Computed values

According to DFT-r2SCAN, tetragonal Ca2PdCu4Ge3 (space group No. 115) has a hyperbolic spectral bandwidth Δ(ħω) of 0.00 eV and an average interband ε₂ between 800 and 2500 nm of 35.

According to r2SCAN+U, Cr2W3O12 (space group R-3) has a DOS effective mass md* of the conduction band of 19 m0, a Nc at room temperature of 2e+21 per cm³, an energy of the next same-spin conduction band above the lowest conduction band of 0.00 eV, an effective mass of holes of 45 m0, a valence band DOS mass of 19 m0 and an effective density of states at the valence band edge at room temperature of 2.2e+21 per cm³.

At the DFT-r2SCAN level, orthorhombic Cu2IrO6 (space group No. 58) shows an elastic modulus c44 of 71.7 GPa, an elastic modulus c55 of 74.3 GPa and an elastic modulus c66 of 42.9 GPa.

According to DFT-r2SCAN, monoclinic Sc4W2Zn3C3 (space group No. 15) has a ρλ figure of merit along the worst transport axis of 33.7 ×10⁻¹⁶ Ω m².

At the DFT-r2SCAN level, rhombohedral Mo3C2 (space group No. 167) (remark: metallic, and in good metals electrons carry most of the heat) shows a K/G of 2.98, a longitudinal wave speed cL of 7.14 km s⁻¹, a transverse speed of sound of 3.44 km s⁻¹, a mean sound speed of 3.87 km s⁻¹, a Debye temperature (ΘD) of 507 K and a glass limit of κ_lat of 1.5 W m⁻¹ K⁻¹.

At the DFT-r2SCAN level, GdCuO3 (space group Pnma) shows an absolute value of eQV_zz/h at the copper nucleus of 74.2 MHz and a highest nuclear quadrupole resonance frequency of copper of 37.1 MHz.

At the DFT-r2SCAN level, 57Fe Mössbauer spectroscopy of tetragonal Ta4FeNi (space group No. 97) shows an isomer shift (IS) at the Fe site relative to α-Fe of -0.50 mm/s, a ΔEQ(Fe) of -0.05 mm/s, a Vzz(Fe) of -0.29 ×10²¹ V/m² and a η of the EFG at Fe of 0.00.

At the DFT-r2SCAN level, U4Ni11Ga20 (space group C2/m) shows a DOS at the Fermi level of 0.46 per eV per atom.

According to DFT-r2SCAN, monoclinic Pd7Zn3 (space group No. 12) has a ρλ figure of merit along the worst transport axis of 21.0 ×10⁻¹⁶ Ω m².

At the r2SCAN+rVV10 level, rhombohedral RbTl2LaI6 (space group No. 146) shows a per-atom electron population of the occupied La(4f) states of 0.2, a mean energy of the filled lanthanum 4f states measured from the valence band edge of -1.03 eV, a per-atom electron population of the occupied I(5p) states of 5.4 and a mean energy of the filled iodine 5p states measured from the valence band edge of -1.41 eV.

At the DFT-r2SCAN level, Ni5Ge2 (space group C2/c) shows a cell volume per atom of 11.4 Å³ per atom.

According to DFT-r2SCAN, tetragonal TiTaFe2Ir2Al2 (space group No. 115) has a highest spin moment in any atom-centred sphere of 1.47 μB and a relative energy of the lowest-lying non-altermagnetic spin structure (lowest altermagnet taken as zero) of -10 meV per magnetic atom.